Simulation summary

r2SCAN+rVV10 gives K4Np3VS8 (R-3m) a site moments (Np) of 3.45 μB and a site moments (V) of 2.46 μB.